Cs3Yb(SO4)3 (Cc, No. 9) by r²SCAN shifted to the HSE06 gap => optical absorption edge at 1 μm⁻¹ (direct transitions only) 4.45 eV, calculated absorption threshold measured from the band-gap energy 0.05 eV, optical absorption edge at 10 μm⁻¹ (direct transitions only) 4.71 eV, absorption coefficient at 589 nm from direct transitions 0.00 per μm, photovoltaic efficiency limit of a 0.5 μm film from direct optical transitions 0.0 %
C6H4KNO3 (P21/c, No. 14) by r²SCAN+rVV10 shifted to the HSE06 gap => RI at 589 nm (along a) 1.66, refractive index for 589 nm light polarised parallel to the b-axis 2.07, index of refraction at 589 nm for light polarized perpendicular to the ab-plane 2.44
CoPt2Zn (Pmmm) by r2SCAN meta-GGA => magnitude of CQ(Zn) 6.19 MHz, maximum zinc nuclear quadrupole resonance (NQR) frequency 1.79 MHz
Ce3Th3O11 (Pm, No. 6) by r²SCAN+U => minimum cerium–oxygen bond distance d_min 2.26 Å, minimum thorium–oxygen bond distance d_min 2.37 Å
Mn8O13F3 (Pm, No. 6) by r²SCAN+U => pressure coefficient of the band gap dE_g/dP -2.8 meV/GPa, calculated hydrostatic deformation potential of the gap (dE_g/dlnV) 0.45 eV, calculated hydrostatic deformation potential of the lowest direct gap (dE/d ln V) 2.65 eV, logarithmic derivative of the magnetic moment with respect to volume 0.35, incompressibility K 160 GPa
K3AgMn2Cl8 (P-3m1) by r²SCAN+U+rVV10 => effective mass of electrons in the (001) plane 0.55 m0, electron mass parallel to the c-axis 0.56 m0
KPdPaSe3 (Cmcm) by r²SCAN+rVV10 => volume per atom 25.5 Å³/atom
Sc2Rh4Ir2B (I4/mmm, No. 139) by r2SCAN meta-GGA => imaginary part of the dielectric constant due to interband transitions at 3 eV 17, imaginary part of the dielectric constant due to interband transitions at 5 eV 8.0
Ta2O3(TeO3)2 (P21/c, No. 14) by HSE06 hybrid DFT => calculated minimum direct band gap 4.74 eV, calculated E_gap with SO coupling 4.61 eV, calculated direct gap Eg,dir with spin-orbit coupling included 4.65 eV
CsRb2Ba2Br7 (Imm2, No. 44) by r²SCAN + SOC => r²SCAN energy gap with spin-orbit interaction 4.75 eV
Ni5InSb (P4/mmm) by r2SCAN meta-GGA => ωp 3.05 eV, rms electron group velocity at EF 4.39 ×10⁵ m/s, ρ0λ product 25.9 ×10⁻¹⁶ Ω m², lowest plasma frequency ωp 2.69 eV, largest principal plasma frequency 3.66 eV, product of bulk resistivity and mean free path (ρ0λ) along the optimal axis 19.4 ×10⁻¹⁶ Ω m²
RbCaUCl6 (P-31c) by r²SCAN+U => μ0M 0.11 T